DFT results

Crystal & Space group & Functional & Result \\
\hline
monoclinic Y6CN2 & C2/m & Meep, on r²SCAN+rVV10 & 365 nm extinction ratio as a wire-grid polarizer 14.1 dB; 365 nm transmittance as a wire-grid polarizer 70 % \\
orthorhombic Al5As3Se3 & Pmm2 & PBEsol, with HSE06's band energies & ambipolar mobility 16.3 cm²/(V s) \\
monoclinic SnZnCu2Te3Se & Cm & DFT-r2SCAN & crystal density 5.90 g cm⁻³; cohesive energy Ec 3.05 eV atom⁻¹ \\
rhombohedral SnGeO3 & R-3 & r²SCAN+rVV10 & crystal density 5.44 g cm⁻³; energy relative to the most stable decomposition products 22 meV atom⁻¹; cohesive energy Ec 4.94 eV atom⁻¹ \\